First-principles data

AsGaIn3N3 (Pm), [100] axis strained uniaxially by -1.2%
functional: GFN1-xTB (tight binding)
total energy per atom referenced to zero strain: 0.738 meV per atom
σ (uniaxial, tension positive): -1.171 GPa